GGA-PBE predicts that a zincblende gallium(III) antimonide(110) slab (film 8.8 angstroms in thickness) has a mean nearest-neighbor separation of 2.678 Å, a separation of the film's two opposite outermost atomic planes of 7.167 Å and a shortest interatomic distance of 2.665 Å.
GGA-PBEsol predicts that an ordered In0.25Ga0.25Al0.5N(010) slab (Cm, #8) (film 8.1 angstroms in thickness) has a surface energy of 1.8 J/m2.
GGA-PBEsol predicts that a Ni3 Sn2 Zn2(001) slab (C2/m, #12) (film 4.7 angstroms in thickness) has a mean nearest-neighbor separation of 2.433 Å, a separation of the film's two opposite outermost atomic planes of 2.994 Å and a shortest interatomic distance of 2.391 Å.
r²SCAN gives a two-dimensional (2D) nanosheet of Ga6 S1 Se3 Te2 a mean in-plane stiffness (2D Young's modulus) of 73.37 N/m.
rSCAN gives C1 Ge1 Si1 Sn1 (R3m, #160) an average DOS within approximately ±0.4 eV of the Fermi level of 0.038 states/eV per atom.
rev-vdW-DF2 predicts that S4 Sn1 Zr1 (Imma, #74) has a formation energy of -1.1 eV per atom.
PET-OMat-S (machine-learned potential) predicts that Mo1 Si8 Ti2 V1 (C222, #21) has a formation energy of -0.5 eV per atom.
GGA-PBE predicts that the (010) surface of Ti5VC6 (C2/m) (9.0 Å film) has a workfunction of 3.3 eV.
GGA-PBE gives the (001) surface plane of CdSe (cadmium(II) selenide) (Fm-3m, #225) (film 14.3 angstroms in thickness) (remark: doubtful) an average DOS within approximately ±0.2 eV of the Fermi level of 0.162 states/eV per atom.
GGA-PBEsol gives a neutral As vacancy in Sb2AsS2 (C2/m) (30-atom cell) an average DOS within approximately ±0.4 eV of the Fermi level of 0.144 states/eV per atom.
DFT-LDA predicts that an As2 Ca1 Pd2(100) slab (I4/mmm, #139) (film 8.6 angstroms in thickness) has an average DOS within approximately ±0.2 eV of the Fermi level of 0.369 states/eV per atom.
GGA-PBEsol predicts that the (010) surface of PtCu3 (C2/m) (6.8 Å film) has a surface energy of 2.0 J/m2.
r²SCAN predicts that the (010) surface plane of NiSi (nickel monosilicide) (Pmmn, #59) (film 9.8 angstroms in thickness) has a mean nearest-neighbor separation of 2.305 Å, a separation of the film's two opposite outermost atomic planes of 8.152 Å and a shortest interatomic distance of 2.263 Å.
Experiment gives HfC (phase not stated) a mean surface energy of 1.825 J/m² (1773 K, multiphase equilibrium). GGA-PBE gives a B1 hafnium monocarbide(001) slab (film 20.9 angstroms in thickness) a surface energy of 1.7 J/m2.
WC predicts that an Al1 B1 N1 P1(11-20) slab (R3m, #160) (film 6.3 angstroms in thickness) has an ionization potential (IP) of 5.3 eV.
PBE+D3(BJ) gives a sheet of β-PbO (Pbcm) (3 layers) a cleavage energy E_cl of 0.4 J/m2.
GGA-PBEsol predicts that Cs_Ba in Ba2 Cu1 Hg1 O4 (P4/mmm, #123) (site fraction 1/8) has an energy of substitution of 3.3 eV.
PET-MAD-S 1.6 (machine-learned potential) gives a two-dimensional (2D) nanosheet of Mo1 S4 Ta1 (C2/m, #12) (thickness 1 layer) (remark: doubtful: it includes the strain energy of another functional's geometry) a formation energy of -1.1 eV per atom.
GGA-PBE predicts that Pd (palladium) (Fm-3m, #225) (remark: doubtful) has an average DOS within approximately ±0.4 eV of the Fermi level of 1.679 states/eV per atom.
MACE-MPA-0 (machine-learned potential) predicts that the (010) surface plane of Ta2O5 (tantalum(V) oxide) (Pmmn, #59) (film 13.0 angstroms in thickness) has a surface energy of 0.7 J/m2.
DFT-LDA gives P substituting for Se (next to 2 Mo and 1 W) in a sheet of W2MoS4Se2 (1 in 6) (remark: doubtful: it includes the strain energy of another functional's geometry) an energy of substitution of 1.6 eV.
r²SCAN+rVV10 predicts that the (010) surface of Ni2GeSi (Pmc21) (11.2 Å film) has a workfunction of 4.5 eV.
RPBE gives Ti7C2N5 (C2/m) a formation energy of -1.5 eV per atom.
Measurements on HgTe (F-43m) find an electron affinity of 5.5 eV. GGA-PBEsol predicts that the (110) surface plane of HgTe (mercuric telluride) (F-43m, #216) (film 9.2 angstroms in thickness) has a CBM depth below vacuum of 4.3 eV.